Computed values

Within DFT (PBE), Mg5ZnO6 (magnesium zinc oxide) (No. 146) is found to have a unit-cell parameter a of 5.723 Å, a lattice constant c of 15.49 Å, a volumetric mass density of 3.207 g/cc and an average nearest-neighbor distance ⟨d_NN⟩ of 1.990 Å.

Hf4AuAgAl6 intermetallic (No. 12) (-2% biaxial strain in the (001) plane) was studied in DFT (PBEsol), where its unit-cell parameter a equals 8.815 Å, its b equals 5.181 Å, its lattice constant c equals 9.232 Å, its volumetric mass density equals 9.845 g/cc, its average nearest-neighbor distance ⟨d_NN⟩ equals 2.715 Å and its min. Ag–1NN distance equals 2.556 Å.

Within PBE+U, Li2Ti7Cr2O19 (C2/m) is found to have a unit-cell parameter a of 12.25 Å, a b of 3.783 Å, a lattice constant c of 15.76 Å and a conventional-cell β of 105.1 °.

InBN2 (No. 146) was studied in r2SCAN+D3(BJ), where its unit-cell parameter a equals 5.111 Å, its lattice constant c equals 19.47 Å, its volumetric mass density equals 5.214 g/cc, its average nearest-neighbor distance ⟨d_NN⟩ equals 1.629 Å, its min. N–1NN distance equals 1.413 Å and its maximum distance from N to its first-shell neighbors equals 1.547 Å.

Within DFT (PBEsol), NbW2Mo intermetallic (No. 10) is found to have a unit-cell parameter a of 2.749 Å, a b of 4.503 Å, a lattice constant c of 5.248 Å, a volumetric mass density of 14.46 g/cc and an average nearest-neighbor distance ⟨d_NN⟩ of 2.734 Å.

Ti2PtNiSi4 (titanium platinum nickel silicide) (No. 6) (-1.6% biaxial strain in the (001) plane) was studied in DFT (PBE), where its unit-cell parameter a equals 5.330 Å, its b equals 3.607 Å, its lattice constant c equals 6.119 Å, its volumetric mass density equals 6.519 g/cc, its average nearest-neighbor distance ⟨d_NN⟩ equals 2.405 Å and its min. Si–1NN distance equals 2.290 Å.

Within rev-vdW-DF2, BePbSTe (No. 160) is found to have a unit-cell parameter a of 3.415 Å, a lattice constant c of 27.52 Å, a volumetric mass density of 6.738 g/cc and an average nearest-neighbor distance ⟨d_NN⟩ of 2.373 Å.

Within DFT (PBEsol), InGa3O6 (R3) (-0.8% biaxial strain in the (0001) plane) is found to have a unit-cell parameter a of 5.094 Å, a lattice constant c of 13.79 Å, a volumetric mass density of 6.750 g/cc, an average nearest-neighbor distance ⟨d_NN⟩ of 1.948 Å, a min. O–1NN distance of 1.922 Å and a maximum distance from O to its first-shell neighbors of 2.259 Å.